Calculated properties

When a Ti-on-vanadium substitution in VSi₂ (space group P6₂22, no. 180) is calculated with GGA-PBEsol (remark: not checked against measurements), the formation energy above that of the most favorable Ti site, at the V-rich extreme where the formation energy of a native defect falls to zero is 0.14 eV, the formation energy above that of the most favorable Ti site, at the Si-rich extreme where the formation energy of a native defect falls to zero is 0.00 eV and the formation energy relative to the most stable Ti site, at the midpoint of the chemical potential range is 0.00 eV. When Ti on Al's site in Al3Zr (space group I4/mmm) (the 4e Al site, D023 structure) is calculated with r2SCAN meta-GGA (remark: not checked against measurements), the formation energy above that of the most favorable Ti site, at the Al-rich extreme where the formation energy of a native defect falls to zero is 2.98 eV, the formation energy above that of the most favorable Ti site, at the Zr-rich extreme where the formation energy of a native defect falls to zero is 0.00 eV and the formation energy relative to the most stable Ti site, at the midpoint of the chemical potential range is 1.11 eV. When a Ti-on-Ni substitution in NiSi (space group Pnma, no. 62) is calculated with r2SCAN meta-GGA (remark: not checked against measurements), the formation energy above that of the most favorable Ti site, at the Ni-rich extreme where the formation energy of a native defect falls to zero is 2.10 eV, the formation energy above that of the most favorable Ti site, at the Si-rich extreme where the formation energy of a native defect falls to zero is 0.00 eV and the formation energy relative to the most stable Ti site, at the midpoint of the chemical potential range is 0.00 eV. We ran r2SCAN meta-GGA on Ti on Cu's site in CuAl (space group C2/m) (the 2a Cu site, cell with β = 125°) (remark: not checked against measurements) and found that its formation energy above that of the most favorable Ti site, at the Cu-rich extreme where the formation energy of a native defect falls to zero is 0.99 eV, its formation energy above that of the most favorable Ti site, at the Al-rich extreme where the formation energy of a native defect falls to zero is 0.52 eV and its formation energy relative to the most stable Ti site, at the midpoint of the chemical potential range is 0.54 eV. We ran r2SCAN meta-GGA on the Ti interstitial in CoSi₂ (space group Fm-3m, no. 225) (remark: not checked against measurements) and found that its formation energy above that of the most favorable Ti site, at the Co-rich extreme where the formation energy of a native defect falls to zero is 0.00 eV, its formation energy above that of the most favorable Ti site, at the Si-rich extreme where the formation energy of a native defect falls to zero is 0.00 eV and its formation energy relative to the most stable Ti site, at the midpoint of the chemical potential range is 0.00 eV. We ran RPBE on Ti on Zr's site in ZrSi2 (space group Cmcm) (remark: not checked against measurements) and found that its formation energy above that of the most favorable Ti site, at the Zr-rich extreme where the formation energy of a native defect falls to zero is 0.39 eV, its formation energy above that of the most favorable Ti site, at the Si-rich extreme where the formation energy of a native defect falls to zero is 0.00 eV and its formation energy relative to the most stable Ti site, at the midpoint of the chemical potential range is 0.00 eV. When a Ti-on-Ta substitution in TaSi₂ (space group P6₂22, no. 180) is calculated with GGA-PBEsol (remark: not checked against measurements), the formation energy above that of the most favorable Ti site, at the Ta-rich extreme where the formation energy of a native defect falls to zero is 0.67 eV, the formation energy above that of the most favorable Ti site, at the Si-rich extreme where the formation energy of a native defect falls to zero is 0.00 eV and the formation energy relative to the most stable Ti site, at the midpoint of the chemical potential range is 0.00 eV. When a Ti-on-Al substitution in RhAl (space group Pm-3m, no. 221) is calculated with GGA-PBEsol (remark: not checked against measurements), the formation energy above that of the most favorable Ti site, at the Rh-rich extreme where the formation energy of a native defect falls to zero is 0.00 eV, the formation energy above that of the most favorable Ti site, at the Al-rich extreme where the formation energy of a native defect falls to zero is 0.00 eV and the formation energy relative to the most stable Ti site, at the midpoint of the chemical potential range is 0.00 eV.